1. a-B0.397C0.207N0.397:H (42 at.% H, ρ = 2.002 g/cm³): DFT (r2SCAN) (remark: a learned potential made the glass) static dielectric constant 5.70
2. a-Si20.5Al19O42.3N18.1: r2SCAN with HSE06's shift (remark: a learned potential made the glass) theoretical optical gap E_opt from Tauc extrapolation 5.25 eV, index of refraction at 633 nm 1.741
3. a-Se-Sb-P (30 at.% Sb and 9 at.% P, balance Se): r2SCAN+rVV10 (remark: a learned potential made the glass) ρ 4.874 g/cc, Young's modulus 18.8 GPa, mean bond distance 2.561 angstrom, formation energy E_f -0.140 eV/atom
4. a-Si31.7Mg9.5O30.6N28.2: r2SCAN+rVV10 (remark: a learned potential made the glass) ρ 2.831 g/cc, Young's modulus 150 GPa, mean coordination of the cations 4.18, mean bond distance 1.793 angstrom, formation energy E_f -2.01 eV/atom
5. a-(Ti0.51Te0.49)O2: r2SCAN+rVV10 (remark: a learned potential made the glass) ρ 4.777 g/cc, Young's modulus 70.7 GPa, mean coordination of the cations 4.79, mean bond distance 1.941 angstrom, formation energy E_f -2.21 eV/atom
6. a-In-Zn-Sn-W-O (cation ratio In:Zn:Sn:W = 46:26:23:5): DFT (r2SCAN) (remark: a learned potential made the glass) static dielectric constant 14.8
7. amorphous Si54Al46 oxynitride with 45% N: r2SCAN+rVV10 (remark: a learned potential made the glass) ρ 2.950 g/cc, Young's modulus 170 GPa, mean coordination of the cations 4.12, mean bond distance 1.762 angstrom, formation energy E_f -2.15 eV/atom
8. a-Si32.4Mg8.1O32.7N26.8: DFT (r2SCAN) (remark: a learned potential made the glass) static dielectric constant 7.93
9. Ni-Pt-P amorphous alloy (31 at.% Pt and 25 at.% P, balance Ni): DFT (r2SCAN) (remark: a learned potential made the glass) ρ 12.14 g/cc, mean coordination number ⟨r⟩ 11.0, mean bond distance 2.551 angstrom, formation energy E_f -0.330 eV/atom
10. a-Zn-Ga-W-O (cation ratio Zn:Ga:W = 55:25:20): r2SCAN with HSE06's shift (remark: a learned potential made the glass) index of refraction at 633 nm 1.956
11. amorphous Ga87In7Sn6 oxide: DFT (r2SCAN) (remark: a learned potential made the glass) static dielectric constant 11.3
12. a-Si20.3Y16.3La4.1O35.6N23.7: r2SCAN+rVV10 (remark: a learned potential made the glass) ρ 4.329 g/cc, Young's modulus 114 GPa, mean coordination of the cations 5.21, mean bond distance 2.122 angstrom, formation energy E_f -2.63 eV/atom
13. a-Te-Ge-Sb (24 at.% Ge and 8 at.% Sb, balance Te): r2SCAN with HSE06's shift (remark: a learned potential made the glass) index of refraction at 1550 nm 4.548
14. amorphous Bi62Ti38 oxide: r2SCAN+rVV10 (remark: a learned potential made the glass) ρ 7.330 g/cc, Young's modulus 70.2 GPa, mean coordination of the cations 5.62, mean bond distance 2.182 angstrom, formation energy E_f -2.18 eV/atom
15. a-As-Te-Ge (32 at.% Te and 20 at.% Ge, balance As): r2SCAN+rVV10 (remark: a learned potential made the glass) ρ 5.141 g/cc, Young's modulus 27.2 GPa, mean coordination number ⟨r⟩ 2.90, mean bond distance 2.559 angstrom, formation energy E_f 0.0874 eV/atom
16. W-Ni amorphous alloy (26 at.% Ni, balance W): DFT (r2SCAN) (remark: a learned potential made the glass) ρ 16.95 g/cc, mean coordination number ⟨r⟩ 12.6, mean bond distance 2.777 angstrom, formation energy E_f 0.310 eV/atom
17. a-Sb6TeS3: r2SCAN+rVV10 (remark: a learned potential made the glass) ρ 5.230 g/cc, Young's modulus 24.9 GPa, mean coordination number ⟨r⟩ 2.72, mean bond distance 2.725 angstrom, formation energy E_f -0.0386 eV/atom
18. amorphous Ta37Si35La28 oxynitride with 40% N: DFT (r2SCAN) (remark: a learned potential made the glass) theoretical Eg (with band tails) 2.74 eV
19. a-Ti-Bi-Pb-O (cation ratio Ti:Bi:Pb = 50:25:25): r2SCAN+rVV10 (remark: a learned potential made the glass) ρ 6.635 g/cc, Young's modulus 62.5 GPa, mean coordination of the cations 5.47, mean bond distance 2.173 angstrom, formation energy E_f -2.45 eV/atom
20. a-Te-Sb-Ge (39 at.% Sb and 21 at.% Ge, balance Te): r2SCAN with HSE06's shift (remark: a learned potential made the glass; this method failed a lab check: Tauc gap, between like materials) theoretical optical gap E_opt from Tauc extrapolation 0.314 eV
21. a-In-Ge-W-O (cation ratio In:Ge:W = 54:26:20): DFT (r2SCAN) (remark: a learned potential made the glass) static dielectric constant 13.0
22. amorphous C65B28N7 at 2.896 g/cm³: r2SCAN+rVV10 (remark: a learned potential made the glass) Young's modulus 500 GPa, mean coordination number ⟨r⟩ 3.71, mean bond distance 1.550 angstrom, formation energy E_f 0.344 eV/atom, pressure 11 GPa
23. amorphous Si60Al40 oxynitride with 32% N: r2SCAN+rVV10 (remark: a learned potential made the glass) ρ 2.831 g/cc, Young's modulus 142 GPa, mean coordination of the cations 4.13, mean bond distance 1.738 angstrom, formation energy E_f -2.37 eV/atom
24. a-GeTeSe8: DFT (r2SCAN) (remark: a learned potential made the glass) static dielectric constant 10.6
25. a-B-N-C (46 at.% N and 7 at.% C, balance B, ρ = 3.114 g/cm³): r2SCAN with HSE06's shift (remark: a learned potential made the glass; this method failed a lab check: refractive index) index of refraction at 633 nm 2.315
26. W-Ni-P-Si amorphous alloy (25 at.% Ni, 25 at.% P and 10 at.% Si, balance W): DFT (r2SCAN) (remark: a learned potential made the glass) ρ 11.95 g/cc, mean coordination number ⟨r⟩ 10.7, mean bond distance 2.633 angstrom, formation energy E_f -0.114 eV/atom
27. a-Ti-Zr-Ta-O (cation ratio Ti:Zr:Ta = 50:35:15): r2SCAN+rVV10 (remark: a learned potential made the glass) ρ 5.298 g/cc, Young's modulus 128 GPa, mean coordination of the cations 6.07, mean bond distance 2.025 angstrom, formation energy E_f -3.37 eV/atom
28. a-Al-Si-Ta-O (cation ratio Al:Si:Ta = 56:26:18): DFT (r2SCAN) (remark: a learned potential made the glass) energy of formation -3.018 eV/atom
29. a-Si22.8B14.8Mg4.6O28.9N28.9: r2SCAN with HSE06's shift (remark: a learned potential made the glass) theoretical optical gap E_opt from Tauc extrapolation 5.01 eV, index of refraction at 633 nm 1.734
30. amorphous Sn79Hf21 oxide: DFT (r2SCAN) (remark: a learned potential made the glass) static dielectric constant 15.6
31. a-Ta-La-Nb-Zr-O (cation ratio Ta:La:Nb:Zr = 39:30:16:15): DFT (r2SCAN) (remark: a learned potential made the glass) static dielectric constant 23.2
32. a-Si26.4Al10.8O50.2N12.6: DFT (r2SCAN) (remark: a learned potential made the glass) static dielectric constant 5.42